Computed values

Calculations on the LaPt(1 1 0) surface (Fm3̄m) (slab thickness = 16.8 Å) with hybrid DFT (HSE06) yield a D(E) averaged from about 0.2 eV below to about 0.2 eV above EF of 0.529 states/eV per atom. With DFT (PBEsol), we obtain for a neutral Zn vacancy in Y3Zn2Ga (P-3m1) (36-atom cell) a mean outward displacement of first-shell atoms from the defect site of -0.006 Å and a maximum atomic displacement in the host lattice of 0.066 Å. Calculations on the GdScO₃(0 0 1) surface (P2₁/m) (slab thickness = 12.0 Å) with DFT (PBEsol) yield an EA of 2.39 eV. Calculations on RuCo6 (R-3m) with DFT (r2SCAN) (remark: doubtful) yield a shear modulus (VRH average) of 108.8 GPa, an E_VRH of 279.4 GPa, an elastic constant C11 of 400.9 GPa, an elastic constant C12 of 141.1 GPa, an elastic constant C13 of 107.3 GPa and an elastic constant C33 of 426.2 GPa. With DFT (PBEsol), we obtain for a Zn-for-Pt substitution in PtPdNi₂Ge₄ (Pm) (site fraction 1/4) a D(E) averaged from about 0.4 eV below to about 0.4 eV above EF of 0.339 states/eV per atom. Calculations on LuInI6 (C2) with rev-vdW-DF2 yield a reciprocal of the direction-averaged inverse hole effective mass of 1.052 m₀. With BEEF-vdW, we obtain for a neutral O interstitial in Cd5ZnS2Te4 (P1) (24-atom cell, from the pure elements) (remark: doubtful: it includes the strain energy of another functional's geometry) a ΔEf of -0.47 eV. Calculations on HfPd₅Zn (P4/mmm) with HSE12s yield a D(E) averaged from about 0.4 eV below to about 0.4 eV above EF of 0.283 states/eV per atom. Calculations on a Si-for-P substitution (site 3 of 4) in In₅Ga₂P₄As₃ (Cm) (site fraction 1/12) with DFT (r2SCAN) yield a substitution energy E_sub of 1.87 eV. Calculations on Ca₃SiO₄Br₂ (P1̄) with GAM (remark: doubtful) yield a reciprocal of the direction-averaged inverse hole effective mass of 1.419 m₀. With CAM-B3LYP, we obtain for the neutral O interstitial in ordered Mg₀.₅Cd₀.₅S₀.₅Te₀.₅ (I2₁2₁2₁) (32-site supercell) a computed largest energy gap near the Fermi level of 4.795 eV and a computed E_LUMO − E_HOMO of 4.795 eV. Calculations on the SrV₃O₈(1 0 0) surface (C2/m) (slab thickness = 8.6 Å) with DFT (r2SCAN) yield a computed E_gap of 0.78 eV. Calculations on CuAg₅ZnO₈ (Immm) with DFT (LDA) (remark: doubtful: it includes the strain energy of another functional's geometry) yield a ΔEf of -0.56 eV atom⁻¹. With DFT (r2SCAN), we obtain for the ZrTa₂C(1 0 0) surface (Cmmm) (slab thickness = 4.8 Å) an average nearest-neighbor distance of 2.213 Å, a film thickness measured between the outermost atomic centers of 2.741 Å and a shortest interatomic distance of 2.134 Å. With DFT (r2SCAN), we obtain for a Hg-for-Al substitution in AlSb (Pa3̄) (site fraction 1/16) a lattice parameter a of 7.577 Å, an average distance from the dopant site to its 4 nearest neighbors of 2.832 Å and a volumetric strain based on volume per atom of 0.411 %. With r2SCAN+D3(BJ), we obtain for Br substituting for S (site 1 of 7) in Mo2V2S7Se (P1) (1 in 14) a substitution energy E_sub of -0.13 eV.